compound; symmetry; method; result
AgAlSiTe3Se; P1; DFT (PBEsol); volume 28.2 Å³/atom
Mg2PbSnTe4; P2/m; DFT (PBEsol); "density 6.300 g/cm³; mean distance to the nearest neighbour 3.023 Å; lattice constant a 7.540 Å; lattice constant b 4.350 Å; lattice constant c 7.541 Å; β of the conventional cell 109.4 °"